* Co5IrNi3 (space group P31m, No. 157): r²SCAN volume 11.2 Å³/atom
* hafnium germanate (HfGeO4) (space group I4_1/a, No. 88): HSE06+BSE binding energy of the lowest direct exciton 0.442 eV, energy of the lowest bright exciton 5.883 eV, refractive index at 589 nm with excitons 2.107
* GaAl3PBi3 (space group Cm, No. 8): r²SCAN density 5.826 g/cm³, mean distance to the nearest neighbour 2.565 Å, lattice constant a 14.36 Å, lattice constant b 4.330 Å, lattice constant c 7.531 Å, β of the conventional cell 100.1 °
* Sc3AlO (space group Pm-3m), on the lattice of Sc3GaO: r²SCAN resistivity at 300 K 29.2 μΩ cm
* Ti3Ir2Si3 (space group P-62m, No. 189): HSE06 density of states within about 0.2 eV of the Fermi level 0.534 states/eV per atom
* boron monoselenide (BSe) (space group R-3m, No. 166), (0001) in-plane biaxial strain of +1.6%: r2SCAN+D3(BJ) energy relative to the unstrained cell 7.262 meV/atom, mean in-plane stress, positive in tension 4.382 GPa
* ScAg2Si2 (space group I4/mmm, No. 139): HSE06 lowest optical phonon at the zone centre (negative if imaginary) 79.57 cm⁻¹
* BaAuSiGe2 (space group I4mm, No. 107): PBEsol volume 21.2 Å³/atom
* Cs2BrClF4 (space group P2/m, No. 10): r²SCAN density 3.497 g/cm³, mean distance to the nearest neighbour 2.202 Å, lattice constant a 5.722 Å, lattice constant b 4.952 Å, lattice constant c 7.661 Å, β of the conventional cell 90.41 °
* SrCaPtAu (space group F-43m, No. 216): HISS+SOC density of states within about 0.2 eV of the Fermi level 0.424 states/eV per atom, mean Fermi velocity 7.238 10⁵ m/s
* Hf8Pd (space group I4/mmm, No. 139), external pressure of 3 GPa: PBEsol volume 19.8 Å³/atom
* Mo2ReSSe5 (space group Cm, No. 8), (001) in-plane biaxial strain of -0.8%: rVV10 volume 20.4 Å³/atom
* ordered Mg0.4Hg0.2Zn0.4Se (space group I-4m2, No. 119), external pressure of 0.5 GPa: HISS+SOC calculated band gap 2.18 eV
* Sc3AlN4 (space group I4/mmm): vdW-DF-cx volume 10.6 Å³/atom
* ZrInGa2 (space group I-4m2, No. 119): PBEsol density of states within about 0.2 eV of the Fermi level 0.281 states/eV per atom, mean Fermi velocity 7.442 10⁵ m/s, shear modulus (Hill average) 68.55 GPa, Young's modulus (Hill average) 168.1 GPa, elastic constant C11 173.3 GPa, elastic constant C12 98.77 GPa
* MgPt2In (space group P4/mmm, No. 123): SOGGA volume 16.1 Å³/atom
* Cs2SCl6 (space group Fm-3m, No. 225): PBEsol formation energy -1.13 eV/atom
* silicon(IV) selenide (SiSe2) (space group P2_1/c, No. 14): HSE06+D3 calculated band gap 3.31 eV [experiment: SiSe2 (phase not stated): band gap 2.4 eV]
* Cd2HgZnTe4 (space group P-4m2): Stillinger-Weber (force field) shear modulus (Hill average) 18.33 GPa, Young's modulus (Hill average) 48.43 GPa, elastic constant C11 74.54 GPa, elastic constant C12 27.27 GPa, elastic constant C13 34.66 GPa, elastic constant C33 63.18 GPa
* ordered Rb0.5K0.5Au2P (space group I-4, No. 82): LDA formation energy -0.31 eV/atom
* In2Ga2S3Se (space group R3m): rVV10 (remark: without LO-TO splitting) highest zone-center phonon 300 cm-1
* BiSb (space group R3m): SevenNet-0 (machine-learned potential) (remark: without LO-TO splitting) highest zone-center phonon 96 cm-1
* KNdTe2 (space group R-3m, No. 166): PBEsol (remark: doubtful: the run may have ended in a false, metastable or unconverged electronic or spin state) formation energy -1.33 eV/atom
* GaAl2P2Sb (space group Imm2): HSEsol calculated band gap 1.39 eV